At the DFT (PBEsol) level, RuCuGa6 in P-6m2 shows a calculated E_gap of 0.00 eV.
At the TPSS level, InGaAlAs3 in Imm2 (+3% (100) biaxial strain, out-of-plane dimension fixed) shows a calculated E_gap of 0.00 eV.